Crystal & Symmetry & System & Theory & Remark & Result \\
\hline
anatase TiO$_2$ supercell of 8 formula units with 1 Ti replaced by Sr and 2 H added interstitially & - & lowest in energy of the arrangements tried, relaxed to σ$_{ij}$ = 0, P2 space group, ideal anatase frame with a ≤ b, one domain, fixed-strain response at 0 K & DFT (LDA) & the same calculation in r2SCAN+rVV10 missed its lab check & mean zero-frequency dielectric permittivity ε(0) 30.1; static κ along the a axis 33.9; ε$_b$(0) 33.9; c-axis static κ 22.4 \\
monoclinic (P21/c) Hf0.5Zr0.5O2 with Ba on 3.12% of the cation sites and compensating vacancies on 1.56% of the O sites & - & clamped to the polar phase's (001) plane at +1% biaxial strain, in its own lowest orientation, one quasi-random Zr16Hf15BaO63 cell & r²SCAN+rVV10 & - & Ba effective coordination number 5.9; average bond length of Ba 2.561 angstrom; Hf effective coordination number 6.7; average bond length of Hf 2.132 angstrom; Zr effective coordination number 6.6; average bond length of Zr 2.147 angstrom \\
reaction TaN* → Ta* + N* on N-terminated ε-TaN(10-11) & - & - & optB88-vdW//rev-vdW-DF2 & the same calculation in rev-vdW-DF2 missed its lab check; the barrier may be far too high, as the path may not begin at the reactant's lowest pose & transition-state energy relative to the adsorbed reactant 1.69 eV \\
a-InGaZnO$_4$ at a low density of 5.53 g/cm³ & - & Zn atom (bonded to 3 O and 1 H; to 4 O without the defect; 1.77 Å from the defect) at an O vacancy holding one H (charge +1; as H on metal; the missing O was bonded to 2 In, 1 Ga and 1 Zn; nearest metals Ga at 1.7 Å, Zn at 2.0 Å, In at 2.6 Å, In at 2.9 Å and Ga at 3.2 Å) & DFT-r2SCAN & not checked against measurements; a learned potential made the glass; without the cell's charged background, about 0.2 eV higher per unit of positive charge; with the core hole its sign may differ & initial-state contribution to the Zn 1s binding energy shift from the average over Zn atoms in the defect-free film 0.80 eV; change in the atom's initial-state Zn 1s binding energy on introducing the defect 0.77 eV \\
bare Mo(110) & - & MoCl5 adsorbed on a full inhibitor layer of 1-octanethiol (bound by OctSH → C8H17S* + ½ H2; 5.9 per nm²), 1.54 nm² cell & r²SCAN+rVV10 & not checked against measurements; the adsorbed precursor is ionized, so this holds only at about one per cell & molecular adsorption energy, E(surface + molecule) − E(surface) − E(molecule) -1.28 eV \\
Mo(110)/a-SiO$_2$/Mo(110) stack with 1.8 × 10¹⁴ cm⁻² of additional O & - & interface number 2 & DFT-r2SCAN & one small model of the interface; the same calculation in HSE06 failed its lab check & metal–dielectric conduction band offset (CBO) relative to E$_F$ 2.56 eV \\
lone ruthenium atom on a free-standing one-layer GaS membrane with one missing S atom in the top face & - & relaxed adsorption configuration, approached from below & r²SCAN+rVV10 & - & Bader partial charge of ruthenium 0.36 e; m$_{Hirshfeld}$(Ru) 1.84 μB; total magnetic moment 2 μB; shortest Ru–S distance d$_{min}$ 2.40 angstrom \\
V_O with added H near the a-SiO$_2$/a-InGaZnO$_4$ interface (model 2) & - & a-SiO$_2$ side of interface 1, d = 1.7 Å & DFT-HSE06 & one site in one model; the passivant doesn't stay bonded at the defect; this method missed its lab check & isotropic Si-29 hyperfine coupling constant of the atom with the largest spin density, charge state +2 -1175.7 MHz \\
gas-phase reaction SiH3I → SiHI + H2 & - & - & r²SCAN+rVV10//PBE0-D3(BJ) & the same calculation in ωB97M-V missed its lab check on main-group barriers & enthalpy of activation at 298 K for a single step 229.6 kJ mol⁻¹ \\
H-passivated Si$_{0.5}$Ge$_{0.5}$(100)-2×1 surface with one H atom per dimer atom & - & band of the bend of GeH bonded to three Si (2 modes per cell) at the reacting site after the step Si-H* + MoO2Cl2 → Si-MoO2Cl* + HCl, cell area 1.2 nm² & rev-vdW-DF2 & one random arrangement of the alloy; the product may have lower forms & harmonic vibrational frequency (intensity-weighted average) 537 cm⁻¹ \\
gas-phase reaction MoCl2(OiPr)3 → MoCl(OiPr)3 + Cl & - & - & PBE0-D3(BJ) & - & bond dissociation enthalpy at 298 K 290.3 kJ mol⁻¹; reaction entropy change at 298 K, 1 bar 134 J/(mol K) \\
MoIr$_3$ & No. 194 & grain-boundary-free, perfectly rough surfaces (p = 0), orientationally averaged & PBEsol + a Boltzmann size-effect model & not checked against measurements; its bulk resistivity comes from a calculation that missed its lab check & film resistivity ρ at t = 5 nm, T = 295 K 22.9 μΩ·cm; film resistivity ρ at t = 10 nm, T = 295 K 18.2 μΩ·cm; film resistivity ρ at t = 20 nm, T = 295 K 15.7 μΩ·cm; film resistivity ρ at t = 50 nm, T = 295 K 14.3 μΩ·cm \\